DFT results

LuLa3O6 (space group Pm) by r2SCAN (remark: doubtful: it includes the strain energy of another functional's geometry) -> formation enthalpy -3.78 eV atom⁻¹
rock salt VN (space group Fm-3m) by LDA (remark: doubtful: it includes the strain energy of another functional's geometry) -> formation enthalpy -1.66 eV atom⁻¹ [expt.: formation enthalpy = -217 kJ/mol (cubic)]